First-principles data

compound	symmetry	case	method	remark	result
strontium zinc aluminum silicide (Sr2Zn3Al4Si)	P-4m2	-	r²SCAN	-	density of states within about 0.4 eV of the Fermi level 0.301 states/eV per atom
Fe2Co5Ni3 intermetallic	P3m1	-	HSE	-	density of states within about 0.4 eV of the Fermi level 0.385 states/eV per atom; spin polarisation near the Fermi level -48.13 %; largest spin moment on one atom 3.037 μB
Hf4S3Se4Te	P3m1	point defect Zr_Hf (site 2 of 4), dopant: Zr, 6.25%	r2SCAN+D3(BJ)	doubtful: the k-mesh, or the interpolation on it, may be too coarse	density of states within about 0.4 eV of the Fermi level 0.153 states/eV per atom
AlC2OTi4	Amm2	-	vdW-DF-C09	-	density of states within about 0.4 eV of the Fermi level 0.364 states/eV per atom